When BrClLi₆O₂ (P4/mmm, #123) (SL with (m, n) = (2, 2)) is calculated with MACE-MPA-0 (machine-learned potential), the ΔHf is -1.8 eV per atom.
When Be2YNbGe2 (P-3m1) is calculated with PET-OMAD-S (machine-learned potential), the ΔHf is -0.5 eV per atom.
When HgSTeZn (P3m1, #156) is calculated with PBEsol+D3 (remark: doubtful: it includes the strain energy of another functional's geometry), the ΔHf is -0.3 eV per atom.
We ran DFT (PBEsol) on AlInB2Sb4 (P-4m2) (2 + 2 superlattice) and found that its ΔHf is 0.4 eV per atom.
When LaScNb₂O₈ (lanthanum scandium niobium oxide) (I4̄, #82) is calculated with revPBE (remark: doubtful: it includes the strain energy of another functional's geometry), the ΔHf is -2.9 eV per atom.
We ran PET-OMat-S (machine-learned potential) on CdHgSeTe (Pmm2, #25) and found that its ΔHf is -0.3 eV per atom.
When ordered InP₀.₅As₀.₅ (P4̄m2, #115) is calculated with DFT (PBEsol), the ΔHf is -0.2 eV per atom.
We ran DFT (PBE) on AsPTa (P2/m, #10) (SL with (m, n) = (1, 1)) and found that its ΔHf is -0.6 eV per atom.
When CoNiCu₂Al₄ intermetallic (P4/mmm, #123) (SL with (m, n) = (1, 1)) is calculated with r2SCAN meta-GGA (remark: doubtful: it includes the strain energy of another functional's geometry), the ΔHf is -0.4 eV per atom.
We ran SevenNet-0 (machine-learned potential) on ordered W₀.₅Mo₀.₅Co₃ (P6̄m2, #187) and found that its ΔHf is -0.1 eV per atom.
We ran vdW-DF-cx on NiPdGe₂ (nickel palladium germanide) (P2₁/m, #11) (SL with (m, n) = (1, 1)) and found that its ΔHf is -0.4 eV per atom.
When MnNPSn (P3m1, #156) is calculated with DFT (PBEsol), the ΔHf is 0.0 eV per atom.
We ran rSCAN on Pt₂NiPdSi₄ (platinum nickel palladium silicide) (Pm, #6) (SL with (m, n) = (1, 1)) (remark: doubtful: it includes the strain energy of another functional's geometry) and found that its ΔHf is -0.6 eV per atom.
We ran SevenNet-l3i5 (machine-learned potential) on Sr₂ScReO₆ (strontium scandium rhenium oxide) (Fm3̄m, #225) and found that its ΔHf is -2.7 eV per atom.
When SnPbCSi (Pm) (4 + 4 superlattice) is calculated with DFT (PBEsol), the ΔHf is 0.9 eV per atom.
We ran MACE-MPA-0 (machine-learned potential) on AlCGaO (R3m, #160) (SL with (m, n) = (2, 2)) and found that its ΔHf is -0.9 eV per atom.
When TiMoN2 (P-6m2) is calculated with DFT (PBEsol), the ΔHf is -1.2 eV per atom.
We ran MS2 on WRe₃ intermetallic (P6̄m2, #187) (remark: doubtful: it includes the strain energy of another functional's geometry) and found that its ΔHf is 0.1 eV per atom.
We ran MACE-MPA-0 (machine-learned potential) on ordered PtGe₀.₅Si₀.₅ (Pmn2₁, #31) and found that its ΔHf is -0.6 eV per atom.
When Al₃AsP₂ (Cm, #8) is calculated with PBEsol+D3(BJ) (remark: doubtful: it includes the strain energy of another functional's geometry), the ΔHf is -0.5 eV per atom.
When a sheet of In2TeSe is calculated with SevenNet-l3i5+D3(BJ) (machine-learned potential), the ΔHf is -0.3 eV per atom.
We ran DFT (PBEsol) on C₂TaTiVW (Pm, #6) (SL with (m, n) = (2, 2)) (remark: doubtful: it includes the strain energy of another functional's geometry) and found that its ΔHf is -0.5 eV per atom.
When Ge₄S₂SeTe (Pm, #6) (SL with (m, n) = (2, 2)) is calculated with rVV10, the ΔHf is -0.3 eV per atom.
When PdCo₄ intermetallic (C2/m, #12) is calculated with r2SCAN meta-GGA (remark: doubtful: it includes the strain energy of another functional's geometry), the ΔHf is 0.0 eV per atom.